Calculated properties

Calculations on chalcopyrite silver gallium diselenide (I-42d) with strained cells' levels (r²SCAN, without spin-orbit coupling) yield a valence-band deformation potential of 2.7 eV. Calculations on Ba4Bi2O (I4mm) (temperature: 600, bands: hse06, carriers: holes, doping: 19) with strained cells' levels (r²SCAN, without spin-orbit coupling) yield a valence-band deformation potential of 2.5 eV. Calculations on ordered ZnSiSb0.5As1.5 (C2) (temperature: 600, bands: hse06, carriers: holes, doping: 19) with strained cells' levels (r²SCAN, without spin-orbit coupling) yield a valence-band deformation potential of 1.6 eV. With strained cells' levels (r²SCAN, without spin-orbit coupling), we obtain for AcN (P63mc) a valence-band deformation potential of 0.9 eV. With strained cells' levels (r²SCAN, without spin-orbit coupling), we obtain for lanthanum silver oxysulfide (P4/nmm) a valence-band deformation potential of 1.4 eV. With strained cells' levels (r²SCAN, without spin-orbit coupling), we obtain for ternary skutterudite Ge3Ir2Se3 (R-3) a valence-band deformation potential of 3.4 eV. Calculations on alpha-cesium monoantimonide (P2_12_12_1) with strained cells' levels (r²SCAN, without spin-orbit coupling) yield a valence-band deformation potential of 0.9 eV. Calculations on Sr3GeBr2 (Immm) with strained cells' levels (r²SCAN, without spin-orbit coupling) yield a valence-band deformation potential of 2.7 eV. With strained cells' levels (r²SCAN, without spin-orbit coupling), we obtain for NbCoSn half-Heusler a valence-band deformation potential of 1.3 eV. Calculations on Al2GeTe (I-42d) with strained cells' levels (r²SCAN, without spin-orbit coupling) yield a valence-band deformation potential of 1.7 eV. With strained cells' levels (r²SCAN, without spin-orbit coupling), we obtain for 3R-molybdenum ditelluride (temperature: 900, bands: hse06, carriers: holes, doping: 19) a valence-band deformation potential of 3.3 eV. Calculations on Al2BiAs (I-42d) with strained cells' levels (r²SCAN, without spin-orbit coupling) yield a valence-band deformation potential of 1.8 eV.